First-principles data

r2SCAN+rVV10 run on ZnZr2 [I4/mmm] finished: net magnetic moment μ = 0.0 μB/atom
r²SCAN run on Sc4C5 [Pbam] finished: specific surface energy of the easiest face in its most favourable termination = 1.15 J m⁻², WF of the most easily formed facet in its most stable termination = 2.90 eV
r²SCAN run on Cu4DyHg [F-43m] finished: volume = 15 Å^3/atom
r²SCAN run on BaGe7P10 [P1] finished: volume = 22 Å^3/atom